GGA-PBEsol run on CaCuBr₆ (R3̄) finished: density = 4.541 g/cm³, mean distance to the nearest neighbour = 2.530 Å, lattice constant a = 6.161 Å, lattice constant c = 19.46 Å, mean distance from the Br site to its first shell of neighbours = 2.475 Å
r²SCAN run on chalcopyrite ZnSiP₂ (I4̄2d), -1.6% biaxial strain in the (110) plane finished: volume = 18.5 Å³/atom